First-principles data

Q: What does r2SCAN+rVV10 give for WF6(ads) on bare monoclinic-phase ZrO2(001) (not dissociated, surface concentration 0.93E14 cm-2) (remark: the surface is metastable, as it has a lower form; at best metastable, as a reacted form is lower in r2SCAN+rVV10; a bond of the surface opens)?
A: The shortest F(adsorbate)-Zr(surface) bond length is 2.24 Å, the shortest W(adsorbate)-O(surface) bond length is 1.76 Å and the largest W-F bond length change upon adsorption is 0.237 Å.